## monoclinic Zr6N5 in C2/m
DFT-r2SCAN results
shear modulus: 124 GPa
Young's modulus: 315 GPa

## CaPt4Ga2 in P42/mnm
DFT-r2SCAN results
shear modulus: 52 GPa
Young's modulus: 142 GPa